DFT results

Calculations on Cd substituting for Hg in AgHg2GaTe4 [I-42m] (1 in 8) with BEEF-vdW (remark: doubtful: it includes the strain energy of another functional's geometry) yield a substitutional energy of -0.80 eV. With DFT (LDA), we obtain for a Sb-on-Te substitution (Sb_Te) (next to 3 Cd and 1 Mg) in Mg3Cd3S4Te2 [P3m1, trigonal] (substitution level 1/8) (remark: doubtful: it includes the strain energy of another functional's geometry) a substitutional energy of 1.24 eV. With DFT (r2SCAN), we obtain for Sb substituting for As (next to 4 Al) in Al2BP2As [P3m1] (1 in 8) a substitutional energy of 1.75 eV. With DFT-PBEsol, we obtain for Zr substituting for Hf in HfMn2Ga5 [C2/m] (1 in 4) (remark: doubtful: it relaxed to a cell whose proportions differ from the given one's by over 8%) a substitutional energy of -0.44 eV. With PET-OMAD-S (machine-learned potential), we obtain for Cu substituting for Ag in Zr2AgIn [P4/mmm] (1 in 8) a substitutional energy of 0.06 eV. Calculations on an As-on-O substitution (As_O) (next to 3 Ca and 3 Mg) in Ca2MgO3 [P-3m1, trigonal] (substitution level 1/12) with DFT-PBEsol yield a substitutional energy of 7.98 eV. Calculations on a Zn-on-Ga substitution (Zn_Ga) (site 2 of 3) in Ga6AlSb7 [Imm2, orthorhombic] (substitution level 1/12) with r²SCAN+D3(BJ)-ATM yield a substitutional energy of 0.47 eV. With optB88-vdW, we obtain for a Cl-on-O substitution (Cl_O) (site 3 of 3) in CuInO3 [R3m, rhombohedral] (substitution level 1/21) (remark: doubtful: it includes the strain energy of another functional's geometry) a substitutional energy of 1.30 eV. Calculations on Bi substituting for Ga in L12 Fe3Ga [Pm-3m] (1 in 8) with DFT-PBEsol yield a substitutional energy of 2.40 eV. With DFT (r2SCAN), we obtain for a Cu-on-Hf substitution (Cu_Hf) in rock-salt HfN (substitution level 1/27) (remark: doubtful) a substitutional energy of 3.34 eV. Calculations on a Mg-on-Mo substitution (Mg_Mo) (site 1 of 2) in MoN [P31c, trigonal] (substitution level 1/24) with hybrid DFT (HSE06) (remark: doubtful: a reported test of magnetic order or of stability may not show what is said of it) yield a substitutional energy of -0.32 eV. Calculations on Cl substituting for C in Ni3C [R-3c] (1 in 8) with PET-MAD-S 1.6 (machine-learned potential) yield a substitutional energy of 2.32 eV. With DFT (r2SCAN), we obtain for K substituting for Sr in Sr2Pd4In3Ga [P-4m2] (1 in 8) a substitutional energy of 1.49 eV. With PET-MAD-S 1.6 (machine-learned potential), we obtain for a Sn-on-Ti substitution (Sn_Ti) (site 1 of 2) in Ti3C2O [C2/m, monoclinic] (substitution level 1/18) a substitutional energy of 5.88 eV. With MACE-MPA-0 (machine-learned potential), we obtain for a B-on-C substitution (B_C) (next to 3 Si and 1 Ti) in NbTi2Si2C5 [P3m1, trigonal] (substitution level 1/15) a substitutional energy of 1.36 eV. Calculations on Al substituting for In (site 1 of 3) in Pt3In2 [P63/mmc] (1 in 16) with r²SCAN+SOC (remark: doubtful: it includes the strain energy of another functional's geometry) yield a substitutional energy of -0.78 eV. With DFT (LDA), we obtain for a Na-on-W substitution (Na_W) (site 2 of 2) in monoclinic WO3 [P21/c, monoclinic] (substitution level 1/8) (remark: doubtful: it includes the strain energy of another functional's geometry) a substitutional energy of 14.55 eV. Calculations on a Br-on-S substitution (Br_S) (site 3 of 6) in Sn2S3Te [P3m1, trigonal] (substitution level 1/18) with mBEEF (remark: doubtful: it includes the strain energy of another functional's geometry) yield a substitutional energy of 0.03 eV. With DFT (r2SCAN), we obtain for Br substituting for S in PdAsS [P213] (1 in 8) a substitutional energy of 0.74 eV. Calculations on Ta substituting for In in InTe [Fm-3m] (1 in 16) with r²SCAN+SOC yield a substitutional energy of 1.03 eV. With optB88-vdW, we obtain for Al substituting for Zn (4-fold site) in Ba2Zn3In2 [C2/m] (1 in 12) (remark: doubtful: it includes the strain energy of another functional's geometry) a substitutional energy of -0.34 eV. Calculations on a Na-on-Hf substitution (Na_Hf) in cotunnite HfO2 (substitution level 1/8) with DFT (r2SCAN) yield a substitutional energy of 11.41 eV. With optB86b-vdW, we obtain for a Ga-on-In substitution (Ga_In) (8-fold site) in Ca3Zn8In3 [C2/m, monoclinic] (substitution level 1/6) (remark: doubtful: it includes the strain energy of another functional's geometry) a substitutional energy of -0.11 eV. With DFT (r2SCAN), we obtain for Sc substituting for Ta (next to 2 Ag, 7 Al, 3 Cu and 4 Ta) in Ta2AgCuAl2 [Pm] (1 in 12) a substitutional energy of -0.03 eV. Calculations on a Ge-on-C substitution (Ge_C) in Cr2GaC MAX phase (substitution level 1/8) with DFT (r2SCAN) (remark: doubtful: the cells may be in different spin or electronic states, so their differences needn't come from the stated change) yield a substitutional energy of 2.26 eV. With hybrid DFT (HSE06), we obtain for N substituting for O (site 2 of 3) in Sr2MnGe2O7 [P-421m] (1 in 28) (remark: doubtful: it includes the strain energy of another functional's geometry) a substitutional energy of 5.55 eV. With DFT-PBEsol, we obtain for Mg substituting for Si in CoNiSi [Pnma] (1 in 8) a substitutional energy of 2.23 eV. With optB88-vdW, we obtain for a Co-on-Mn substitution (Co_Mn) in G-phase MnAl12 (substitution level 1/4) (remark: doubtful: it includes the strain energy of another functional's geometry) a substitutional energy of 0.14 eV. Calculations on Rh substituting for Cd in cinnabar-type CdTe [P3121] (1 in 12) with MACE-MPA-0 (machine-learned potential) yield a substitutional energy of 1.58 eV. Calculations on a H-on-O substitution (H_O) (site 4 of 4) in NaFeSO4F [P-1, triclinic] (substitution level 1/16) with mBEEF (remark: doubtful: it includes the strain energy of another functional's geometry) yield a substitutional energy of 4.40 eV. Calculations on a Sn-on-Si substitution (Sn_Si) in Mn2Ni3Si [P63/mmc, hexagonal] (substitution level 1/6) with DFT (LDA) (remark: doubtful: it includes the strain energy of another functional's geometry) yield a substitutional energy of 2.27 eV. Calculations on P substituting for O in pyrite-type PbO2 [Pa-3] (1 in 16) with DFT (r2SCAN) yield a substitutional energy of 1.94 eV.